{"formula": "AlC2Hf", "sg": "R-3m", "case": "+2% biaxial strain in the (0001) plane", "xc": "DFT (PBEsol)", "density of states N(E) averaged over approximately E_F ± 0.2 eV [states/eV per atom]": 0.512, "mean Fermi velocity ⟨v_F⟩ [10⁵ m/s]": 4.634}
{"formula": "Ni3Cu3Sn2", "sg": "Pm", "case": "+3% biaxial strain in the (001) plane", "xc": "DFT (r2SCAN)", "density of states N(E) averaged over approximately E_F ± 0.2 eV [states/eV per atom]": 0.518}
{"formula": "C2Hf4N3Zr", "sg": "Imm2", "case": "-0.5% biaxial strain in the (001) plane", "xc": "DFT (PBE)", "density of states N(E) averaged over approximately E_F ± 0.2 eV [states/eV per atom]": 0.268, "E_strain [meV per atom]": 1.181, "mean biaxial stress (tension positive) [GPa]": -2.821}
{"formula": "Cd2FeClBr5", "sg": "P3m1", "case": "on the lattice of Mg2FeClBr5", "xc": "rVV10", "density of states N(E) averaged over approximately E_F ± 0.2 eV [states/eV per atom]": 0.347, "spin polarization ratio near the Fermi energy [%]": -100, "largest atomic spin magnetic moment [μ_B]": 3.466}
{"formula": "InSn", "sg": "Pm-3m", "xc": "revPBE", "density of states N(E) averaged over approximately E_F ± 0.2 eV [states/eV per atom]": 0.510, "mean Fermi velocity ⟨v_F⟩ [10⁵ m/s]": 13.41}
{"formula": "ordered Ta0.5Nb0.5Ru3", "sg": "P4/mmm", "case": "+1.2% shear strain between [001] and [110]", "xc": "DFT (PBEsol)", "density of states N(E) averaged over approximately E_F ± 0.2 eV [states/eV per atom]": 1.136, "E_strain [meV per atom]": 1.238, "shearing stress [GPa]": 2.288}
{"formula": "ReS2Te2V", "sg": "P-6m2", "case": "on the lattice of MoReS2Te2", "xc": "DFT (PBE)", "density of states N(E) averaged over approximately E_F ± 0.2 eV [states/eV per atom]": 0.684}
{"formula": "Ba2Cl4CuI2", "sg": "I4/mmm", "xc": "DFT-LDA", "density of states N(E) averaged over approximately E_F ± 0.2 eV [states/eV per atom]": 0.245, "largest atomic spin magnetic moment [μ_B]": 0.000}
{"formula": "tungsten dioxide", "sg": "P4_2/mnm", "case": "on the lattice of GeO2", "xc": "DFT-LDA", "density of states N(E) averaged over approximately E_F ± 0.2 eV [states/eV per atom]": 0.532}
{"formula": "orthorhombic platinum monogermanide", "xc": "DFT (r2SCAN)", "density of states N(E) averaged over approximately E_F ± 0.2 eV [states/eV per atom]": 0.236}
{"formula": "Al6TaTi", "sg": "Cmmm", "case": "-1% biaxial strain in the (001) plane", "xc": "DFT (PBE)", "density of states N(E) averaged over approximately E_F ± 0.2 eV [states/eV per atom]": 0.290}
{"formula": "rock-salt indium antimonide", "sg": "Fm-3m", "xc": "DFT (PBEsol)", "density of states N(E) averaged over approximately E_F ± 0.2 eV [states/eV per atom]": 0.620, "mean Fermi velocity ⟨v_F⟩ [10⁵ m/s]": 10.19}
{"formula": "HfN2W", "sg": "P4/mmm", "xc": "DFT (PBEsol)", "density of states N(E) averaged over approximately E_F ± 0.2 eV [states/eV per atom]": 0.502, "mean Fermi velocity ⟨v_F⟩ [10⁵ m/s]": 6.196}
{"formula": "GeSiCSn", "sg": "R3m", "case": "-2% biaxial strain in the (0001) plane", "xc": "PBE+D3(BJ)", "density of states N(E) averaged over approximately E_F ± 0.2 eV [states/eV per atom]": 0.064}
{"formula": "Si4TiV", "sg": "F222", "case": "at 6 GPa", "xc": "DFT (PBE)", "density of states N(E) averaged over approximately E_F ± 0.2 eV [states/eV per atom]": 0.325}
{"formula": "CuGa2Zr", "sg": "P4/nmm", "xc": "DFT (PBEsol)", "density of states N(E) averaged over approximately E_F ± 0.2 eV [states/eV per atom]": 0.371}
{"formula": "FeNiPt2", "sg": "Pmmm", "case": "-1.2% uniaxial strain along [001]", "xc": "DFT (PBE)", "density of states N(E) averaged over approximately E_F ± 0.2 eV [states/eV per atom]": 1.005, "mean Fermi velocity ⟨v_F⟩ [10⁵ m/s]": 3.238, "spin polarization ratio near the Fermi energy [%]": -42.66, "largest atomic spin magnetic moment [μ_B]": 3.034}
{"formula": "ZnWO3", "sg": "R-3c", "xc": "BLYP", "density of states N(E) averaged over approximately E_F ± 0.2 eV [states/eV per atom]": 0.419}
{"formula": "AuSb2Sn2", "sg": "C222", "xc": "PBEsol+D3(BJ)", "density of states N(E) averaged over approximately E_F ± 0.2 eV [states/eV per atom]": 0.469}
{"formula": "BaSe3V", "sg": "P6_3/mmc", "case": "no spin", "xc": "DFT (PBEsol)", "density of states N(E) averaged over approximately E_F ± 0.2 eV [states/eV per atom]": 1.072, "energy relative to the ferromagnetically initialized configuration [meV per V atom]": 68.99}
{"formula": "C2SiW", "sg": "P3m1", "case": "-3% biaxial strain in the (0001) plane, other dimensions held", "xc": "DFT (PBEsol)", "density of states N(E) averaged over approximately E_F ± 0.2 eV [states/eV per atom]": 0.404}
{"formula": "MnP-type nickel germanide", "case": "-1.6% uniaxial strain along [100]", "xc": "DFT (r2SCAN)", "density of states N(E) averaged over approximately E_F ± 0.2 eV [states/eV per atom]": 0.305, "E_strain [meV per atom]": 1.931, "stress along the uniaxial loading direction (positive for tension) [GPa]": -2.619}
{"formula": "AlAsNSb", "sg": "R3m", "case": "on the lattice of InAlNSb", "xc": "rSCAN", "density of states N(E) averaged over approximately E_F ± 0.2 eV [states/eV per atom]": 0.419, "mean Fermi velocity ⟨v_F⟩ [10⁵ m/s]": 5.954}
{"formula": "α-tungsten monoboride", "sg": "I4_1/amd", "xc": "revTPSS", "density of states N(E) averaged over approximately E_F ± 0.2 eV [states/eV per atom]": 0.296}